First-principles data

The reaction Ru(EtCp)(NC4H4) → C11H12NRu* + H* (by C-H scission; Ru(EtCp)(NC4H4) = (ethylcyclopentadienyl)(pyrrolyl)ruthenium) at a full inhibitor layer of (dimethylamino)trimethylsilane (bound by SiMe3(NMe2) → SiC5H14N* + ½ H2; 1.9 per nm²) on bare Ru(0001) slab (1.57 nm² of surface per supercell) was studied in optB88-vdW//r2SCAN+rVV10 (remark: not checked against measurements; the inhibitors move aside, over an unknown barrier), where its energy of the adsorbed products relative to the separated reactants equals -0.67 eV.
Within optB88-vdW//rev-vdW-DF2, dissociation of adsorbed Si2H6 into 2 adsorbed SiH3 on Mo(110) at an O precoverage of 10.7 nm⁻² (slab area 1.12 × 10⁻¹⁴ cm² per cell) (remark: not checked against measurements; the layer rearranges into a higher form than its reference, and a lower one may exist; an adsorbate has partly split; an adsorbed state may be short-lived; it may split as it lands; the layer has a lower arrangement that the search missed) is found to have a ΔE_rxn (species adsorbed separately) of -1.20 eV.
The reaction N-H* + RuO4 → N-RuO3(OH)* on α-cristobalite SiO2(101) with 4.9 NH2 per nm² (1.63 nm² cell) was studied in optB88-vdW//r2SCAN+rVV10 (remark: not checked against measurements; the slab has a lower form; the surface is metastable, as it has a lower form), where its reaction energy to the adsorbed products relative to the separated reactants (annealed surface) equals 0.31 eV.